r²SCAN+rVV10 run on rhombohedral Rb4NaPa3Te8 [R-3m, No. 166] finished: atomic volume = 38 Å^3/atom
r²SCAN+rVV10 run on monoclinic CsNiPaSe3 [P2_1/m, No. 11] finished: atomic volume = 29 Å^3/atom
DFT-r2SCAN run on YRh4P2 [P42/mnm] finished: atomic volume = 15 Å^3/atom
DFT-r2SCAN run on tetragonal BaAlSn3 [I4mm, No. 107] finished: atomic volume = 30 Å^3/atom
r²SCAN+U+rVV10 run on trigonal Hg3MnS2F6 [P-3m1, No. 164] finished: atomic volume = 18 Å^3/atom
r²SCAN+rVV10 run on W3MoTe6Se2 [P-6m2] finished: atomic volume = 24 Å^3/atom
DFT-r2SCAN run on Sc3Au2Sn [Cmmm] finished: atomic volume = 20 Å^3/atom
DFT-r2SCAN run on hexagonal Zr3Ti3CoAs2 [P-62m, No. 189] finished: atomic volume = 17 Å^3/atom
DFT-r2SCAN run on rhombohedral AgCo3Pd2Se8 [R3m, No. 160] finished: atomic volume = 19 Å^3/atom
DFT-r2SCAN run on orthorhombic Y2AgGe [Amm2, No. 38] finished: atomic volume = 24 Å^3/atom
DFT-r2SCAN run on tetragonal La5Cu2In [I4/mcm, No. 140] finished: atomic volume = 30 Å^3/atom
r²SCAN+rVV10 run on rhombohedral ZnBeTe2 [R3m, No. 160] finished: atomic volume = 25 Å^3/atom
DFT-r2SCAN run on orthorhombic Sr3Au2Ga9 [Immm, No. 71] finished: atomic volume = 21 Å^3/atom
r²SCAN+rVV10 run on triclinic C11H14Cl2N2Sn [P-1, No. 2] finished: atomic volume = 11 Å^3/atom
DFT-r2SCAN run on trigonal Mg6Pd2Pt [P-3m1, No. 164] finished: atomic volume = 18 Å^3/atom
r²SCAN+U+rVV10 run on trigonal CsDyMnCl6 [P312, No. 149] finished: atomic volume = 33 Å^3/atom